* Ta2Be3Ge [P63/mmc], face: (0 0 1): r2SCAN surface energy γ of the (001) face with its energetically favored termination 1.46 J m-2, work function Φ of the (001) surface (lowest-energy termination) 4.44 eV